Computed values

Formula & Case & Functional & Remark & Result \\
\hline
a-SiO$_{2}$ slab with 4.1 surface OH per nm² & reaction C10H23Si* + H2O → C10H24OSi + H* at a full inhibitor layer of (dimethylamino)dimethyl(octyl)silane (bound by SiMe2(nOct)(NMe2) + H* → SiC10H23* + C2H7N; 2.8 per nm²), 1.45 nm² supercell & HSE06-D3(BJ)//r2SCAN+rVV10 & r2SCAN+rVV10 missed its lab check on layers' densities and losses; one patch of a glass that a learned potential made; the reference surface relaxed to a lower form; the slab has a lower form & energy barrier with respect to the adsorbed state 1.15 eV; transition-state energy referenced to the reactants at infinite separation 0.84 eV; reaction energy from the separated reactants to the adsorbed products -0.17 eV; overall energy change of reaction from isolated reactants to isolated products 1.19 eV; ΔE$_{des}$ (gaseous product) 1.35 eV \\
a-HfO$_{2}$ slab with 6.7 surface OH per nm² & reaction LaCp3 → La(C5H5)2* + C5H5* (LaCp3 = tris(cyclopentadienyl)lanthanum), 1.19 nm² supercell & ωB97M-V//r2SCAN+rVV10 & r2SCAN+rVV10 missed its lab check on barriers; one patch of a glass that a learned potential made & energy barrier with respect to the adsorbed state 0.79 eV; transition-state energy referenced to the reactants at infinite separation -0.96 eV \\
Si(100)-(2×1):NH$_{2}$,H (one pair per dimer, NH$_{2}$ confined to one side of the dimer row) & reaction Si-H* + MoOCl4 → Si-(MoOCl4·H)*, 1.18 nm² supercell & optB88-vdW//r2SCAN+rVV10 & r2SCAN+rVV10 missed its lab check on barriers; an electron probably moves on adsorption & energy barrier with respect to the adsorbed state 1.00 eV \\
W native oxide, modeled as a-WO$_{3}$ with 4.1 OH/nm² & reaction Mo(PhEt)2 → Mo(PhEt)* + PhEt (Mo(PhEt)2 = bis(ethylbenzene)molybdenum), 1.46 nm² supercell & optB88-vdW//r2SCAN+rVV10 & r2SCAN+rVV10 missed its lab check on barriers; a lower path may exist; an electron probably moves on adsorption; from a constrained structure, not a true saddle; its electronic state is in doubt; one patch of a glass that a learned potential made; the adsorbed molecule is an ion & energy barrier with respect to the adsorbed state 0.90 eV \\
bare tungsten(110) & reaction C6H5S* + H2 → PhSH + H* at a full inhibitor layer of benzenethiol (bound by PhSH → C6H5S* + ½ H2; 2.0 per nm²), 1.48 nm² supercell & RPBE//r2SCAN+rVV10 & r2SCAN+rVV10 missed its lab check on layers' densities and losses; a lower path may exist; the products lie above the transition state & energy barrier with respect to the adsorbed state 1.04 eV; transition-state energy referenced to the reactants at infinite separation 1.08 eV; greatest barrier out of a local minimum on the reaction path 1.82 eV \\
a-TiO$_{2}$ at 4.1 OH nm⁻² with surface-bound O-MoH(C$_{5}$H$_{5}$)$_{2}$* from the Cp2MoH2 + O-H* step with H$_{2}$ elimination & reaction MoH(C5H5)2* + H2 → MoH2(C5H5)2* + H* (with that H on an atom that held the fragment, and then MoC10H12 leaves to the gas), 1.46 nm² supercell & r2SCAN+rVV10 & not checked against measurements; an approximate top, which may be no true saddle; one patch of a glass that a learned potential made & energy barrier with respect to the adsorbed state 0.65 eV; transition-state energy referenced to the reactants at infinite separation 0.56 eV \\
Si$_{0.5}$Ge$_{0.5}$(100) with Si-OH and Ge-H on every dimer, zigzagging between the two sides of the row & reaction Ge-H* + MoOCl4 → Ge-MoOCl3* + HCl, 1.22 nm² supercell & r2SCAN+rVV10 & this method missed its lab check on barriers; an electron probably moves on adsorption; one random arrangement of the alloy & energy barrier with respect to the adsorbed state 1.01 eV \\
clean distorted cubic-phase TaN(100) & reaction Mo(C6H6)2 → Mo(C6H6)* + C6H6*, 1.54 nm² supercell & r2SCAN+rVV10 & this method missed its lab check on barriers; a lower, reacted state exists; a structure isn't fully relaxed; from a constrained structure, not a true saddle; the ideal slab's distortion is peculiar to this cell & energy barrier with respect to the adsorbed state 0.00 eV \\
amorphous Si3N4 with 4.3 NH2 and 4.3 NH per nm², carrying the product of CoCp(CO)2 → Co(C5H5)(CO)* + CO & reaction Co(C5H5)(CO)* + H2 → Co(C5H5)(CO)(H2) (which leaves the surface, with the co-reactant's H-H bond parted), 1.16 nm² supercell & rev-vdW-DF2//r2SCAN+rVV10 & not checked against measurements; a lower path may exist; a spin crossing wasn't calculated; a structure isn't fully relaxed; its edge-sharing tetrahedra may be unusually reactive; its electronic state is in doubt; one patch of a glass that a learned potential made; the precursor's own reaction is doubtful; the slab has a lower form & energy barrier with respect to the adsorbed state 1.14 eV; transition-state energy referenced to the reactants at infinite separation 1.04 eV \\
4H-SiC(0001), with one H on each top Si atom & reaction Si-H* + Hf(OtBu)4 → Si-Hf(OtBu)3* + tBuOH (Hf(OtBu)4 = tetrakis(tert-butoxo)hafnium), 1.56 nm² cell & rev-vdW-DF2//r2SCAN+rVV10 & r2SCAN+rVV10 missed its lab check on barriers; from a constrained structure, not a true saddle; on the hexagonally stacked one of this polytype's two terraces & energy barrier with respect to the adsorbed state 2.19 eV; transition-state energy referenced to the reactants at infinite separation 1.53 eV \\
clean TiN(100) surface & reaction Mo(CO)6 → Mo(CO)5* + CO* at a full inhibitor layer of pivalic acid (bound by tBuCOOH → C5H9O2* + ½ H2; 3.9 per nm²), 1.78 nm² supercell & rev-vdW-DF2//r2SCAN+rVV10 & not checked against measurements; from a constrained structure, not a true saddle; its electronic state is in doubt; the reference layer relaxed to a lower form & energy barrier with respect to the adsorbed state 6.21 eV \\
non-crystalline RuO$_{2}$ skin on Ru(0001) carrying 3.8 OH groups per nm² (native oxide of ruthenium, modelled) & reaction O-H* + Zr(NMe2)4 → O-Zr(NMe2)3* + HNMe2 (Zr(NMe2)4 = tetrakis(dimethylamido)zirconium), 1.57 nm² supercell & r2SCAN+rVV10 & this method missed its lab check on barriers; includes a change of the surface's moments; includes a rearrangement of the surface; one patch of a glass that a learned potential made & energy barrier with respect to the adsorbed state 0.15 eV \\
Ge(100)-(2×1), with one H on each dimer atom & reaction PCl3 → PCl2* + Cl*, 1.28 nm² cell & rev-vdW-DF2//r2SCAN+rVV10 & r2SCAN+rVV10 missed its lab check on barriers; a structure isn't fully relaxed; an approximate top, which may be no true saddle; other bonds change too; the saddle may be that of another motion & energy barrier with respect to the adsorbed state 1.24 eV; transition-state energy referenced to the reactants at infinite separation 0.95 eV \\
Cu(100)-c(2×2)-Cl (fourfold hollow sites) & reaction HfCl4 → HfCl4 (which only trades Cl with the surface, and is left with no bond to it), 1.01 nm² supercell & rev-vdW-DF2//r2SCAN+rVV10 & r2SCAN+rVV10 missed its lab check on barriers & energy barrier with respect to the adsorbed state 1.10 eV; transition-state energy referenced to the reactants at infinite separation 0.73 eV \\
hydroxylated monoclinic ZrO2(-111), with 4.5 bridging OH per nm² & reaction O-H* + Ru(C6H6)(chd) → O-Ru(chd)(C6H6·H)* (Ru(C6H6)(chd) = (benzene)(1,3-cyclohexadiene)ruthenium), 1.33 nm² cell & HSE06-D3(BJ)//r2SCAN+rVV10 & r2SCAN+rVV10 missed its lab check on barriers; a higher saddle may lie on the way; a lower path may exist & energy barrier with respect to the adsorbed state 2.39 eV; transition-state energy referenced to the reactants at infinite separation 1.19 eV \\
amorphous Al2O3 with 7.2 OH per nm², carrying the product of O-H* + MoCp2H2 → O-MoH2(C5H5)* + CpH & reaction MoH2(C5H5)* + H2 → MoH3(C5H5)* + H* (with that H on an atom that held the fragment), 1.11 nm² supercell & r2SCAN+rVV10 & not checked against measurements; one patch of a glass that a learned potential made; the slab has a lower form & energy barrier with respect to the adsorbed state 1.08 eV; transition-state energy referenced to the reactants at infinite separation 0.98 eV; reaction energy from the separated reactants to the adsorbed products 0.43 eV \\